| compound | symmetry | system | method | remark | theoretical band gap [eV] |
|---|---|---|---|---|---|
| AgCaP | P63/mmc, No. 194 | - | hybrid DFT (HSE06) | - | 0.83 |
| AlInPAs | R3m, No. 160 | +0.5% equibiaxial strain in (0001) | DFT (PBEsol) | - | 1.13 |
| Ag2HgGeTeSSe2 | P1 | - | r2SCANh | - | 0.77 |
| Ga2CuAgSe4 | I-42m, No. 121 | - | DFT (r2SCAN) | doubtful: the gap is so narrow that the bands may be crossed or inverted | 0.14 |